First-principles data

Calculations on ordered Ge0.75Si0.25O2 in Immm, #71 with PET-OMAD-S (machine-learned potential) yield an average volume per atom of 9.0 Å^3/atom.
Calculations on TiV4W in F-43m, #216 (-1% (001) biaxial strain) with PBEsol yield an average volume per atom of 13.9 Å^3/atom.